Computed values

crystal, space group, theory, ΔH_f [eV/atom]
Cs2MgSe2, "Ibam, No. 72", r2SCAN+rVV10, -1.50
Ca3Ag2Ga9, "Immm, No. 71", OFR2, -0.42